Computed values

## Na$_{2}$YAuI$_{5}$Br in P1, triclinic
PET-OMat-S (machine-learned potential) results
arithmetic mean of the Voigt and Reuss shear moduli: 3.51 GPa
E$_{VRH}$: 9.47 GPa
VRH Poisson's ratio: 0.350
polycrystalline longitudinal sound velocity: 1.858 km/s
polycrystalline transverse sound velocity: 0.892 km/s
elastic-constant Debye temperature T$_{D}$: 87.73 K

## Ba$_{2}$AlTaO$_{6}$ in Fm$\bar{3}$m, cubic
PET-OMAD-S+D3(BJ) (machine-learned potential) results
arithmetic mean of the Voigt and Reuss shear moduli: 105.2 GPa
E$_{VRH}$: 263.0 GPa
elastic stiffness coefficient c$_{11}$: 280.9 GPa
elastic stiffness coefficient c$_{12}$: 123.0 GPa
elastic stiffness coefficient c$_{44}$: 127.4 GPa
VRH Poisson's ratio: 0.250

## V$_{2}$TaSn in Cmcm, orthorhombic
MACE-MPA-0 (machine-learned potential) results
arithmetic mean of the Voigt and Reuss shear moduli: 62.31 GPa
E$_{VRH}$: 165.4 GPa
VRH Poisson's ratio: 0.328
polycrystalline longitudinal sound velocity: 4.928 km/s
polycrystalline transverse sound velocity: 2.496 km/s
elastic-constant Debye temperature T$_{D}$: 326.1 K

## VTa$_{5}$Pt$_{2}$ in P$\bar{4}$m2, tetragonal
MACE-MPA-0 (machine-learned potential) results
arithmetic mean of the Voigt and Reuss shear moduli: 107.5 GPa
E$_{VRH}$: 285.8 GPa
elastic stiffness coefficient c$_{11}$: 458.9 GPa
elastic stiffness coefficient c$_{12}$: 182.4 GPa
elastic stiffness coefficient c$_{13}$: 191.0 GPa
elastic stiffness coefficient c$_{33}$: 471.9 GPa

## ZnSiPSb in I2$_{1}$2$_{1}$2$_{1}$, orthorhombic
PET-OMAD-S+D3(BJ) (machine-learned potential) results
arithmetic mean of the Voigt and Reuss shear moduli: 34.67 GPa
E$_{VRH}$: 89.86 GPa
highest Gamma-point phonon wavenumber of the calculated cell: 442.3 1/cm
VRH Poisson's ratio: 0.296
polycrystalline longitudinal sound velocity: 5.055 km/s
polycrystalline transverse sound velocity: 2.721 km/s

## Sr3CaO4 in Cmmm
PBEsol results
arithmetic mean of the Voigt and Reuss shear moduli: 62.57 GPa
E$_{VRH}$: 154.8 GPa
VRH Poisson's ratio: 0.237
polycrystalline longitudinal sound velocity: 6.172 km/s
polycrystalline transverse sound velocity: 3.625 km/s
elastic-constant Debye temperature T$_{D}$: 474.8 K

## MgInGa4O8 in F-43m
MACE-MPA-0 (machine-learned potential) results
arithmetic mean of the Voigt and Reuss shear moduli: 60.37 GPa
E$_{VRH}$: 158.4 GPa
elastic stiffness coefficient c$_{11}$: 186.3 GPa
elastic stiffness coefficient c$_{12}$: 117.9 GPa
elastic stiffness coefficient c$_{44}$: 88.24 GPa
highest Gamma-point phonon wavenumber of the calculated cell: 605.0 1/cm

## Cd2Hg2SSeTe2 in Amm2
PBEsol results
arithmetic mean of the Voigt and Reuss shear moduli: 13.44 GPa
E$_{VRH}$: 36.83 GPa
highest Gamma-point phonon wavenumber of the calculated cell: 227.1 1/cm
formation energy referenced to the Amm2 phases of Hg$_{4}$SSeTe$_{2}$ and Cd$_{4}$SSeTe$_{2}$: 3.998 meV atom⁻¹
VRH Poisson's ratio: 0.370
polycrystalline longitudinal sound velocity: 3.105 km/s

## Ca$_{4}$PBiBrCl in P2/m, monoclinic
SevenNet-0+D3(BJ) (machine-learned potential) results
arithmetic mean of the Voigt and Reuss shear moduli: 12.70 GPa
E$_{VRH}$: 33.75 GPa
highest Gamma-point phonon wavenumber of the calculated cell: 297.5 1/cm
VRH Poisson's ratio: 0.329
polycrystalline longitudinal sound velocity: 3.621 km/s
polycrystalline transverse sound velocity: 1.828 km/s

## PbZn3SSe3 in Cm
PET-OMat-S (machine-learned potential) results
arithmetic mean of the Voigt and Reuss shear moduli: 10.21 GPa
E$_{VRH}$: 27.95 GPa
VRH Poisson's ratio: 0.369
polycrystalline longitudinal sound velocity: 3.011 km/s
polycrystalline transverse sound velocity: 1.370 km/s
elastic-constant Debye temperature T$_{D}$: 155.9 K

## HfRu2Ge in Fm-3m
PET-OMAD-S (machine-learned potential) results
arithmetic mean of the Voigt and Reuss shear moduli: 111.3 GPa
E$_{VRH}$: 286.3 GPa
elastic stiffness coefficient c$_{11}$: 391.6 GPa
elastic stiffness coefficient c$_{12}$: 138.4 GPa
elastic stiffness coefficient c$_{44}$: 102.2 GPa
VRH Poisson's ratio: 0.286

## Hf3ZrCN3 in Immm
PET-MAD-S 1.6 (machine-learned potential) results
arithmetic mean of the Voigt and Reuss shear moduli: 150.7 GPa
E$_{VRH}$: 370.9 GPa
VRH Poisson's ratio: 0.231
polycrystalline longitudinal sound velocity: 6.048 km/s
polycrystalline transverse sound velocity: 3.577 km/s
elastic-constant Debye temperature T$_{D}$: 515.3 K

## Sr$_{5}$CaGa$_{4}$As$_{8}$ in C2, monoclinic
PET-MAD-S 1.6 (machine-learned potential) results
arithmetic mean of the Voigt and Reuss shear moduli: 27.68 GPa
E$_{VRH}$: 69.47 GPa
highest Gamma-point phonon wavenumber of the calculated cell: 246.1 1/cm
formation energy referenced to the C2/c phases of Ca$_{3}$Ga$_{2}$As$_{4}$ and Sr$_{3}$Ga$_{2}$As$_{4}$: -7.540 meV atom⁻¹
VRH Poisson's ratio: 0.255
polycrystalline longitudinal sound velocity: 4.219 km/s

## AgCuZnGeTe4 in I-4
MACE-MPA-0 (machine-learned potential) results
arithmetic mean of the Voigt and Reuss shear moduli: 13.51 GPa
E$_{VRH}$: 36.46 GPa
elastic stiffness coefficient c$_{11}$: 50.56 GPa
elastic stiffness coefficient c$_{12}$: 34.77 GPa
elastic stiffness coefficient c$_{13}$: 35.03 GPa
elastic stiffness coefficient c$_{33}$: 53.49 GPa

## Sr6In2GaSi3 in C2
MACE-MPA-0 (machine-learned potential) results
arithmetic mean of the Voigt and Reuss shear moduli: 21.84 GPa
E$_{VRH}$: 54.14 GPa
highest Gamma-point phonon wavenumber of the calculated cell: 210.8 1/cm
formation energy referenced to the Amm2 phases of Sr$_{2}$InSi and Sr$_{2}$GaSi: 2.455 meV atom⁻¹
VRH Poisson's ratio: 0.240
polycrystalline longitudinal sound velocity: 3.978 km/s

## InPO$_{4}$ in I$\bar{4}$, tetragonal
r²SCAN results
arithmetic mean of the Voigt and Reuss shear moduli: 7.53 GPa
E$_{VRH}$: 19.73 GPa
elastic stiffness coefficient c$_{11}$: 34.68 GPa
elastic stiffness coefficient c$_{12}$: 0.79 GPa
elastic stiffness coefficient c$_{13}$: 15.32 GPa

## LiLaYC3O9F in P3m1
PBEsol results
arithmetic mean of the Voigt and Reuss shear moduli: 39.70 GPa
E$_{VRH}$: 105.6 GPa
highest Gamma-point phonon wavenumber of the calculated cell: 1490 1/cm
VRH Poisson's ratio: 0.329
polycrystalline longitudinal sound velocity: 6.169 km/s
polycrystalline transverse sound velocity: 3.111 km/s

## Zr2NbIr in Ama2
PET-OMAD-S (machine-learned potential) results
arithmetic mean of the Voigt and Reuss shear moduli: 46.82 GPa
E$_{VRH}$: 127.6 GPa
VRH Poisson's ratio: 0.363
polycrystalline longitudinal sound velocity: 4.527 km/s
polycrystalline transverse sound velocity: 2.100 km/s
elastic-constant Debye temperature T$_{D}$: 267.3 K

## Cs$_{3}$Ag$_{2}$Cl in P4/mmm, tetragonal
PBEsol results
arithmetic mean of the Voigt and Reuss shear moduli: 7.69 GPa
E$_{VRH}$: 19.05 GPa
elastic stiffness coefficient c$_{11}$: 20.14 GPa
elastic stiffness coefficient c$_{12}$: 7.03 GPa
elastic stiffness coefficient c$_{13}$: 8.09 GPa
elastic stiffness coefficient c$_{33}$: 23.29 GPa

## Fr$_{2}$Li$_{3}$Cl$_{5}$ in C2/m, monoclinic
PET-MAD-S 1.6 (machine-learned potential) results
arithmetic mean of the Voigt and Reuss shear moduli: 9.58 GPa
E$_{VRH}$: 24.40 GPa
VRH Poisson's ratio: 0.274
polycrystalline longitudinal sound velocity: 2.832 km/s
polycrystalline transverse sound velocity: 1.580 km/s
elastic-constant Debye temperature T$_{D}$: 172.7 K

## Ta2NiAl3 in R-3m
MACE-MPA-0 (machine-learned potential) results
arithmetic mean of the Voigt and Reuss shear moduli: 113.2 GPa
E$_{VRH}$: 282.8 GPa
elastic stiffness coefficient c$_{11}$: 342.9 GPa
elastic stiffness coefficient c$_{12}$: 115.6 GPa
elastic stiffness coefficient c$_{13}$: 106.7 GPa
elastic stiffness coefficient c$_{33}$: 350.4 GPa

## La$_{2}$RuRhGe$_{2}$ in P$\bar{4}$m2, tetragonal
PET-OMat-S (machine-learned potential) results
arithmetic mean of the Voigt and Reuss shear moduli: 35.44 GPa
E$_{VRH}$: 89.44 GPa
elastic stiffness coefficient c$_{11}$: 150.2 GPa
elastic stiffness coefficient c$_{12}$: 55.42 GPa
elastic stiffness coefficient c$_{13}$: 32.86 GPa
elastic stiffness coefficient c$_{33}$: 70.01 GPa

## Nb2MoIn9 in Fmmm
PET-OMat-S (machine-learned potential) results
arithmetic mean of the Voigt and Reuss shear moduli: 33.56 GPa
E$_{VRH}$: 88.75 GPa
highest Gamma-point phonon wavenumber of the calculated cell: 176.1 1/cm
formation energy referenced to the I4/mmm phases of MoIn$_{3}$ and NbIn$_{3}$: 1.700 meV atom⁻¹
VRH Poisson's ratio: 0.322
polycrystalline longitudinal sound velocity: 3.861 km/s

## La$_{2}$AuO$_{2}$ in I4/mmm, tetragonal
MACE-MPA-0 (machine-learned potential) results
arithmetic mean of the Voigt and Reuss shear moduli: 33.03 GPa
E$_{VRH}$: 85.89 GPa
elastic stiffness coefficient c$_{11}$: 136.8 GPa
elastic stiffness coefficient c$_{12}$: 53.56 GPa
elastic stiffness coefficient c$_{13}$: 42.83 GPa
elastic stiffness coefficient c$_{33}$: 101.6 GPa